First-principles data

Compound	Symmetry	Case	Theory	Result
CsScTe₂	R-3m	-	SevenNet-l3i5 (machine-learned potential)	volume 37.1 Å³ per atom
Pd2Si3	P63/mmc	-	PET-OMat-S (machine-learned potential)	shear modulus (Hill average) 35.01 GPa; Young's modulus (Hill average) 96.52 GPa; elastic constant C11 165.3 GPa; elastic constant C12 121.1 GPa; elastic constant C13 100.5 GPa; elastic constant C33 222.2 GPa
HfAgCuIn	F-43m	-	PBEsol	elastic Debye temperature 237.7 K
Ga₂InB₂P₅	Cm	-	HSE06	calculated smallest direct gap 0.871 eV; hole mass (harmonic mean over directions) 0.381 m_e
Ti₃Ir	Fm-3m	-	HSE06	shear modulus (Hill average) 42.18 GPa; Young's modulus (Hill average) 117.8 GPa; elastic constant C11 226.1 GPa; elastic constant C12 172.3 GPa; elastic constant C44 56.99 GPa; Poisson's ratio (Hill average) 0.397
NiAg₂In₄	R-3m	-	optB86b-vdW	density of states within about 0.2 eV of the Fermi level 0.436 states/eV per atom
Fe₆BSiGe	P-6	-	r²SCAN+rVV10	formation energy -0.20 eV per atom
Lu₂TeH₄	R-3m	-	optB86b-vdW+SOC	electron effective mass 0.64 electron masses
antifluorite Mg₂C	-	ε_biax = +2.25% in the (110) plane, all other strains zero	PBEsol	energy relative to the unstrained cell 9.544 meV/atom; mean in-plane stress, positive in tension 4.879 GPa
Na2CrOCl5	Cm	-	r2SCAN	formation energy -1.56 eV per atom
Ga₂In₂Te₅Se	Cm	-	HSE06+D3(BJ)	formation energy -0.39 eV per atom
RuNi2Ga3	P4/mmm	-	AM05	density of states within about 0.2 eV of the Fermi level 0.402 states/eV per atom
TiRhPdCu	Pmmm	-	r2SCAN	electron-phonon coupling constant λ 0.097; electrons' mean free path at 300 K 26.72 nm
double perovskite LiLa₂NbO₆	-	sheared by +3% between the [001] and [010] axes	HSE06	mean distance to the nearest neighbour 2.076 Å; shortest distance from Li to its first shell of neighbours 2.148 Å; longest distance from Li to its first shell of neighbours 2.242 Å
Mg₄SSe₂Te	P-4m2	-0.8% uniaxial deformation along [110]	PBEsol	lowest optical phonon at the zone centre (negative if imaginary) 46.57 cm⁻¹; mean electronic relative permittivity 4.919; long-wavelength refractive index (mean over directions) 2.218
Hf₂TiSe₃Te₃	P3m1	under an applied pressure of 1.5 GPa	rev-vdW-DF2	volume 25.9 Å³ per atom